Calculated properties

| Formula | Case | Functional | Remark | Result |
|---|---|---|---|---|
| clean Al(111) | ordered monolayer of the alkyne C20H38 (R-C≡CH → RCC* + ½ H2, R = octadecyl), 4.84 molecules per nm², 1 per cell | BEEF-vdW on rev-vdW-DF2 geometries | this kind of calculation missed its lab check; such changes were mostly too negative; a thicker slab binds a little more weakly | coating-induced work function change -1.39 eV |
| bare monoclinic ZrO₂(1̄11) substrate | ordered monolayer of the alcohol C4H10O (R-OH → RO* + H*, R = butyl, H* on a surface anion), 4.51 molecules per nm², 2 per cell | BEEF-vdW on rev-vdW-DF2 geometries | this kind of calculation missed its lab check; such changes were mostly too negative; protons moved, so the layer isn't quite the equation's product | work function change upon coating (vacuum level shift, no band bending) -1.39 eV |
| bare Ni(111) | ordered monolayer of the phosphonic acid C12H11O3P (R-PO(OH)2 → RPO3H* + ½ H2, R = biphenyl-4-yl), 4.81 molecules per nm², 2 per cell | optB88-vdW on rev-vdW-DF2 geometries | this kind of calculation missed its lab check; such changes were mostly too negative; noisy by about 0.05 eV | coating-induced work function change -1.56 eV |
| bare rutile TiO₂(110) | ordered monolayer of the thiol C6H5F9S (R-SH → RS* + H*, R = 1H,1H,2H,2H-perfluorohexyl, H* on a surface anion), 2.09 molecules per nm², 2 per cell | r²SCAN+rVV10 on rev-vdW-DF2 geometries | this kind of calculation missed its lab check; sensitive to the slab's thickness; such changes were mostly too negative | work function change upon coating (vacuum level shift, no band bending) 0.16 eV |